DFT results

Task: estimate the HSE result for MgTi2Mo (space group P4/mmm).
Answer: density of states within about 0.2 eV of the Fermi level 0.567 states/eV per atom and mean Fermi velocity 3.449 10⁵ m/s

Q: What does HSE give for AuCu3-type UAl3 (remark: not the ground state)?
A: The density of states within about 0.2 eV of the Fermi level is 0.379 states/eV per atom, the spin polarisation near the Fermi level is 16.89 % and the largest spin moment on one atom is 2.345 μB.

Q: What does DFT-LDA give for a (001)-cut slab of HfCrP (ca. 8 Å thick)?
A: The density of states within about 0.2 eV of the Fermi level is 0.777 states/eV per atom and the largest spin moment on one atom is 0.000 μB.

Q: What does r²SCAN give for a (100)-oriented SrCa2Zn2 surface (space group Cmmm) (film 8.8 angstroms in thickness) (remark: doubtful)?
A: The density of states within about 0.2 eV of the Fermi level is 0.868 states/eV per atom.

Task: estimate the vdW-DF3-opt1 result for a (001)-cut slab of Ta10Nb (around 7 Å thick, {510} surface in the parent cubic setting).
Answer: density of states within about 0.2 eV of the Fermi level 1.020 states/eV per atom

Task: estimate the GGA-PBEsol result for a (110)-oriented LaHfRh2 surface (space group P4/mmm) (film 6.9 angstroms in thickness).
Answer: density of states within about 0.2 eV of the Fermi level 0.726 states/eV per atom

Q: What does r²SCAN+rVV10 give for the (100) surface of ScFeC2 (space group P4/nmm) (6.6 Å film)?
A: The density of states within about 0.2 eV of the Fermi level is 0.327 states/eV per atom, the spin polarisation near the Fermi level is -8.20 % and the largest spin moment on one atom is 2.882 μB.

Q: What does r²SCAN give for Fe3Pt2Ni (space group C2/m)?
A: The density of states within about 0.2 eV of the Fermi level is 0.575 states/eV per atom, the spin polarisation near the Fermi level is -48.19 %, the shear modulus (Hill average) is 74.44 GPa, the Young's modulus (Hill average) is 199.1 GPa, the largest spin moment on one atom is 3.179 μB and the Poisson's ratio (Hill average) is 0.337.

Task: estimate the r²SCAN+rVV10 result for a (100)-oriented Y4Al2O surface (space group I4/mmm) (film 11.4 angstroms in thickness).
Answer: density of states within about 0.2 eV of the Fermi level 0.732 states/eV per atom

Q: What does DFT-LDA give for a (100) film of MoCo2Pt (about 7 Å thick, with Ir for the outermost Co)?
A: The density of states within about 0.2 eV of the Fermi level is 1.258 states/eV per atom, the spin polarisation near the Fermi level is -13.51 % and the largest spin moment on one atom is 0.907 μB.

Task: estimate the HSE result for a (001)-oriented Mg2LaY2 surface (space group Cmcm) (film 5.5 angstroms in thickness).
Answer: density of states within about 0.2 eV of the Fermi level 0.880 states/eV per atom

Task: estimate the r²SCAN result for a (100) film of Au3CuIn (about 8 Å thick (on the ordered crystal's own axes)).
Answer: density of states within about 0.2 eV of the Fermi level 0.356 states/eV per atom

Task: estimate the HSE result for ZrPd7As2 (space group I4/mmm).
Answer: density of states within about 0.2 eV of the Fermi level 0.324 states/eV per atom

Q: What does GGA-PBEsol give for a (11-20)-oriented PtNiAl3 surface (space group P3m1) (film 6.2 angstroms in thickness)?
A: The density of states within about 0.2 eV of the Fermi level is 0.475 states/eV per atom.

Q: What does optB88-vdW give for Ca5PdAg4 (space group P4/mmm)?
A: The density of states within about 0.2 eV of the Fermi level is 0.645 states/eV per atom.

Task: estimate the HSE result for a (010)-cut slab of CaY2Te3 (~9 Å thick, outermost Ca replaced by Sr).
Answer: density of states within about 0.2 eV of the Fermi level 0.340 states/eV per atom